Computed values

| compound | symmetry | system | functional | remark | result |
|---|---|---|---|---|---|
| SrCa3Rh (001) surface | #2 | 7.0 Å film | SCAN+rVV10 | doubtful: it includes the strain energy of another functional's geometry | surface energy per unit area 0.57 J m⁻² |
| HfPd2Cu (100) surface | #59 | 6.8 Å film | HSE06 | doubtful | work function 4.19 eV |
| MnTiO3 (100) surface | #62 | 10.6 Å film | SOGGA | not the ground state | maximum site-projected spin moment 4.377 μ_B |
| MnRh2Sb | I4/mmm | (100) surface, 8.2 Å film | r²SCAN+rVV10 | - | net magnetic moment μ 1.15 Bohr magnetons per atom |
| perovskite ZnGeO3 | #62 | substitutional cadmium on the zinc site, 1 in 8 | PBEsol | doubtful: the cell isn't fully relaxed | calculated largest spacing between adjacent energy levels near the Fermi level 1.800 eV; calculated energy gap between occupied and unoccupied states 1.800 eV |
| CaBi2S4 | #166 | nanosheet, 1 layer | HISS | - | calculated bandgap energy 2.59 eV |
| 1T-NbS2 | - | substitutional antimony on the niobium site, 1 in 9 | HSE06+D3(BJ) | doubtful: it includes the strain energy of another functional's geometry | substitutional energy 2.56 eV |
| Ga8As5Sb3 | Pmm2 | - | r²SCAN | - | lattice parameter along the a axis 4.140 Å; b-axis lattice constant 8.285 Å; cell length c 11.64 Å |
| InTaOBr4 | #1 | neutral hydrogen in an interstitial position, 28-atom cell, from the pure elements | vdW-DF3-opt1 | doubtful: it includes the strain energy of another functional's geometry | E_form 0.85 eV |
| PtPdS4 | #14 | substitutional iodine on the sulfur site (next to 2 Pd and 1 S), 3.12% I | AK13 | - | calculated largest spacing between adjacent energy levels near the Fermi level 0.673 eV; calculated energy gap between occupied and unoccupied states 0.673 eV |
| V3Cu (010) surface | #65 | 9.7 Å film | vdW-DF-C09 | - | near-Fermi-level density of states (DOS, window half-width ≈ 0.2 eV) 1.090 states/eV per atom |
| Sr3IrN3 | #176 | substitutional carbon on the nitrogen site, 1 in 12 | HSE06 | - | near-Fermi-level density of states (DOS, window half-width ≈ 0.4 eV) 0.249 states/eV per atom |